L11 NiCu (R-3m) was studied in EAM (force field), where its energy relative to the P4/nmm structure equals -41.24 meV/atom.
WS<sub>3</sub> (tungsten trisulfide) (No. 221) was studied in DFT-LDA (remark: doubtful: it includes the strain energy of another functional's geometry), where its energy relative to the P4/nmm structure equals 27.24 meV/atom.
Within PET-OMat-S (machine-learned potential), tetragonal tungsten trioxide (No. 130) is found to have an energy relative to the P4/nmm structure of 0.00 meV/atom.
SnO (tin monoxide) (No. 186) was studied in rev-vdW-DF2, where its energy relative to the P4/nmm structure equals 422.9 meV/atom.